Calculated properties

Calculations on the Al-Y pair (AlHf–YHf) in ferroelectric orthorhombic hafnium(IV) oxide (charge -1, spin 1/2, about C1 symmetry, nucleus: O with 1 Al at 1.90 Å, 1 Hf at 2.29 Å and 1 Y at 2.56 Å, with the most spin) with HSE06 (remark: this charge is never the stable one; the electron may be partly the host's own) yield a spin-up minus spin-down p occupation in the atom's PAW sphere of 0.583 electrons.

With HSE06, we obtain for the F-Mg pair (FO–MgZr) in m-zirconium(IV) oxide (charge 0, spin 1/2, on the O site with 3 Zr at a mean 2.09 Å, about C1 symmetry, nucleus: O with 2 Zr at 2.01 to 2.02 Å and 1 Mg at 2.15 Å, 2.73 Å from the atom with the most spin) (remark: this charge is never the stable one) a spin-up minus spin-down p occupation in the atom's PAW sphere of 0.027 electrons.

Calculations on Al on Ga's site next to Mg on Ga's site in β-Ga2O3 (C2/m) (charge +1, spin 1, on the Ga site with 6 O at a mean 2.00 Å and the Ga site with 6 O at a mean 2.00 Å, about C1 symmetry, nucleus: O with 1 Ga at 1.93 Å, 1 Al at 2.00 Å and 1 Mg at 2.16 Å, 3.23 Å from the atom with the most spin) with HSE06 yield a spin-up minus spin-down p occupation in the atom's PAW sphere of 0.683 electrons.

With HSE06, we obtain for the F-Hf pair (FO–HfAl) in theta-aluminum(III) oxide (charge -1, spin 1/2, on the O site with 3 Al at a mean 1.83 Å and the Al site with 6 O at a mean 1.93 Å, about C1 symmetry, nucleus: O with 3 Al at 1.79 to 2.03 Å and 1 Hf at 2.19 Å, 2.19 Å from the atom with the most spin) a spin-up minus spin-down p occupation in the atom's PAW sphere of 0.024 electrons.